Computed values

a-In-Zn-O (cation ratio In:Zn = 1:2), Zn atom (bonded to 4 O and 1 H; to 4 O without the defect; 1.70 Å from the defect) at an O vacancy holding one H (charge -1; as H on metal; the missing O was bonded to 4 Zn; nearest metals Zn at 1.6 Å, Zn at 1.6 Å, Zn at 1.8 Å, Zn at 2.1 Å and Zn at 3.3 Å) by r2SCAN meta-GGA (remark: such values missed their lab check; a learned potential made the glass; it may ionize in a larger cell; metals trap two of the electrons, and in HSE06 such forms are almost never as stable as charge +1) => ⁶⁷Zn NMR quadrupolar coupling parameter C_Q 20.3 MHz, electric field gradient asymmetry parameter 0.31
amorphous In-Ga-Zn oxide (In:Ga:Zn = 1:1:2), Zn atom (bonded to 4 O; 2.55 Å from the defect) at an O vacancy (charge +2; the missing O was bonded to 1 Ga and 2 Zn; nearest metals Zn at 2.4 Å, Zn at 2.5 Å, Ga at 3.0 Å, Zn at 3.1 Å and Ga at 3.3 Å) by HSE06 on r²SCAN geometries (remark: such values missed their lab check; a learned potential made the glass) => ⁶⁷Zn NMR quadrupolar coupling parameter C_Q 45.3 MHz